Computed values

crystal	space group	system	theory	remark	result
cubic K2SBr6	Fm-3m, #225	-	MS0	-	orientationally averaged effective hole mass (harmonic average) 1.915 m_e
monoclinic TiZrHfS6	Cm, #8	-	rVV10	-	orientationally averaged effective hole mass (harmonic average) 0.647 m_e
Ca2Li8As3P	Pm	-	LMBJ	-	orientationally averaged effective hole mass (harmonic average) 0.443 m_e
triclinic BeMgSi2As3P	P1, #1	-	HSE06 hybrid DFT	-	orientationally averaged effective hole mass (harmonic average) 0.311 m_e; mixing enthalpy with respect to I-4 MgBeSi2As4 and I-4 MgBeSi2P4 3.056 meV/atom
monoclinic HfTeSe4	C2/m, #12	nanosheet, 3-layer slab	optB88-vdW	-	orientationally averaged effective hole mass (harmonic average) 0.164 m_e
monoclinic SiGe5O12	Cm, #8	-	r2SCAN meta-GGA	doubtful	orientationally averaged effective hole mass (harmonic average) 3.949 m_e
HfSnS4	Pmc21	sheet, 1 layer	rVV10	doubtful: the gap is so narrow that the bands may be inverted	orientationally averaged effective hole mass (harmonic average) 0.322 m_e
tetragonal BaGeAs2	I-42d, #122	-	r²SCAN+D3(BJ)-ATM	-	orientationally averaged effective hole mass (harmonic average) 0.273 m_e